Computed values

formula & symmetry & system & theory & remark & result \\
\hline
Ti2CoNiSi2 & R3m & +3% biaxial strain in the (0001) plane & optB88-vdW & doubtful: the average over energy may be far from the value at the Fermi level itself, and can even change the other way & average DOS within approximately ±0.2 eV of the Fermi level 0.796 states/eV per atom \\
MgNi5 & Cmmm & - & rVV10 & - & average volume per atom 11.8 Å³ per atom \\